Calculations on a surface Si atom (bonded to H and 3 Si; 2.0 Å below the adsorbate-free surface's top heavy atom) beside intact adsorbed RuO4 on hydrogen-terminated silicon (110) with one hydrogen atom on each outermost silicon atom (coverage 0.80 per nm²) with r²SCAN on r²SCAN+rVV10 geometries (remark: at best metastable, as a reacted form is lower; a bond of the surface opens) yield a Bader charge of Si (ground state) of 0.46 e and a Bader charge of Si (with the core hole, counting its charge) of -0.78 e.